First-principles data

At the RPBE ΔSCF on r2SCAN+rVV10 geometries level, a surface Ru atom (bonded to 9 Ru, and to Cl of the adsorbate; 1.2 Å below the adsorbate-free surface's top heavy atom) beside intact adsorbed HCl on O-precovered Ru(0001) (0.25 ML, hcp sites, 2×2) (coverage = 0.99/nm2) (remark: at best metastable, as a reacted form is lower) shows a BE(Ru 3d5/2) relative to the Fermi edge with single-line experimental calibration of 279.63 eV and a Ru 3d5/2 CLS relative to the substrate component of -0.36 eV.